Computed values

Formula & Space group & System & Method & Surface energy [J/m²] \\
\hline
Ba$_{2}$GeBi$_{2}$(010) slab & C2/m, #12 & 6.9 Å film & DFT-PBEsol & 0.54 \\